DFT results

Q: What does r²SCAN on r²SCAN+rVV10 geometries give for one Cl2 molecule in SiO2 (amorphous) (remark: not checked against measurements; a learned potential made the glass)?
A: The 5-cell median of the bottleneck energy on the easiest permeation path through the glass, relative to the permeant in vacuum is 1.70 eV and the median diffusion barrier over 5 cells (highest point on the lowest-barrier path through the glass, relative to the lowest-energy site) is 1.88 eV.